Simulation summary

| Compound | Symmetry | Case | Functional | Bond length r(N–Ta) in the defect centre [angstrom] |
|---|---|---|---|---|
| rutile O2Sn | P42/mnm | N–Ta complex (N_O–Ta_Sn), charge state 0, Cs symmetry | RPBE at r2SCAN's lattice | 1.902 |